DFT results

When Be-doped rutile TiO2 (1 Be on Ti sites and 1 on interstitial sites per 8 f.u.) (minimum-energy configuration among those examined, symmetry P1, at zero applied stress) is calculated with DD-PBE0 on r²SCAN+rVV10 geometries (remark: not checked against measurements; the rutile cell is partly reconstructed), the calculated band gap is 3.65 eV.
When MoCl4 on the (111) surface of molybdenum is calculated with RPBE//rev-vdW-DF2 (remark: the same calculation in rev-vdW-DF2 missed its lab check; some starts fell apart, so it may be short-lived), the adsorption energy (negative if bound) is -3.80 eV and the formation energy (against Mo(s), HCl(g) and H2(g)) is -4.49 eV.
When the aqueous conversion of [Ga(C3H4N2)(OH)(H2O)4]²⁺ (octahedral, singlet, ligand bound by 1 ring N, protonated at ring N) to [Ga(C3H4N2)(OH)(H2O)3]²⁺ (trigonal bipyramidal, singlet, ligand bound by 1 ring N, protonated at ring N) (balanced by liquid water; ligand, in any protonation state: pyrazole) is calculated with PBE0-D3(BJ)/SMD//B3LYP-D4 with no outer waters (remark: not checked against measurements), the standard Gibbs energy change at 25 °C is 16.5 kJ/mol.
We ran r²SCAN+rVV10 on a free-standing (001) film of 4 cation layers cut from monoclinic (P21/c) Hf0.5Zr0.5O2 (Hf and Zr in alternate planes, with 2 H2O taken up on each face per 27 Å² cell) (remark: this method missed its lab check) and found that its surface energy (mean of both faces, relative to the crystal and free H2O at 0 K) is -0.05 J/m² and its energy change from the bare film (per H2O taken up, negative if favorable) is -1.610 eV.